crystal, symmetry, theory, result
zavaritskite (bismuth oxide fluoride), P4/nmm, r²SCAN, average net Bader charge per Bi atom 2.06 e; average net Bader charge per O atom -1.23 e; average net Bader charge per F atom -0.83 e
magnesium heptaboride, Imma, r²SCAN, average net Bader charge per Mg atom 1.70 e; average net Bader charge per B atom -0.24 e
TmNi2Al3, P6/mmm, r²SCAN, average net Bader charge per Tm atom 1.59 e; average net Bader charge per Ni atom -2.60 e; average net Bader charge per Al atom 1.20 e
C₈H₂₀Ga₂O₂, P-1, r2SCAN+rVV10, average net Bader charge per Ga atom 1.45 e; average net Bader charge per H atom 0.02 e; average net Bader charge per C atom -0.13 e; average net Bader charge per O atom -1.13 e
CsS₂AtO₈, C2/m, r²SCAN, average net Bader charge per Cs atom 0.93 e; average net Bader charge per S atom 4.01 e; average net Bader charge per At atom 1.87 e; average net Bader charge per O atom -1.35 e
Y₄SnN₃, P6₃/mmc, r²SCAN, average net Bader charge per Y atom 1.81 e; average net Bader charge per Sn atom -1.21 e; average net Bader charge per N atom -2.00 e
L10 TiIr, -, r²SCAN, average net Bader charge per Ti atom 1.54 e; average net Bader charge per Ir atom -1.54 e
C₁₀H₈Hg₂N₆S₄, C2/c, r2SCAN+rVV10, average net Bader charge per Hg atom 0.79 e; average net Bader charge per C atom 0.46 e; average net Bader charge per N atom -1.31 e; average net Bader charge per H atom 0.07 e; average net Bader charge per S atom 0.28 e
MgPdCuGe, F-43m, r²SCAN, average net Bader charge per Mg atom 1.62 e; average net Bader charge per Pd atom -1.03 e; average net Bader charge per Cu atom -0.29 e; average net Bader charge per Ge atom -0.30 e
C₁₈H₂₆F₁₂HgN₂P₂S₂, P-1, r2SCAN+rVV10, average net Bader charge per N atom -1.05 e; average net Bader charge per H atom 0.09 e; average net Bader charge per Hg atom 0.61 e; average net Bader charge per C atom 0.08 e; average net Bader charge per P atom 4.00 e; average net Bader charge per S atom -0.19 e
Zn₂InTaN₄, Pmn2₁, r²SCAN, average net Bader charge per Zn atom 1.13 e; average net Bader charge per In atom 1.60 e; average net Bader charge per Ta atom 2.49 e; average net Bader charge per N atom -1.59 e
Ti₂Pd₂GaBi, I-42d, r²SCAN, average net Bader charge per Ti atom 1.46 e; average net Bader charge per Pd atom -1.34 e; average net Bader charge per Ga atom 0.06 e; average net Bader charge per Bi atom -0.29 e